First-principles data

- amorphous In-Ga-Zn oxide (In:Ga:Zn = 4:2:3), Ga atom (bonded to 4 O; 3.09 Å from the defect) at an O vacancy (charge 0; the missing O was bonded to 3 In and 1 Zn; nearest metals Zn at 1.8 Å, In at 2.1 Å, In at 2.6 Å, In at 2.7 Å and Ga at 3.1 Å): r2SCAN meta-GGA (remark: such values missed their lab check; a learned potential made the glass) quadrupole coupling C_Q of ⁷¹Ga 21.5 MHz, field-gradient asymmetry η 0.37